DFT results

[PBEsol] Cd3Hg2Se4Te [Imm2] (remark: without LO-TO splitting): highest zone-center phonon frequency = 186 cm⁻¹
[r²SCAN+rVV10] In₂GaPAs₂ [Pm] (remark: doubtful: it includes the strain energy of another functional's geometry): formation energy = -0.35 eV per atom
[r2SCAN] Mg₂SnSiN₄ [I4̄2m], under 4.5 GPa: mean electron effective mass = 0.26 electron masses
[HSE06] Cu₉Hg₂Ge [P4/mmm]: volume = 13.7 Å³ per atom
[r²SCAN+D3(BJ)-ATM] C16H4Cl4N4 [P-1] (remark: doubtful): hole mass (harmonic mean over directions) = 1.391 m_e
[r²SCAN+rVV10] Sn2Cd2SeTe3 [P3m1] (remark: doubtful: this method may have relaxed the cell to another structure than the given one): formation energy = -0.21 eV per atom
[PBEsol] HfZrN₂ [R3̄m]: volume = 11.6 Å³ per atom
[WC] BeHg₃S₄ [P4̄3m], under 2 GPa: calculated smallest direct gap = 0.562 eV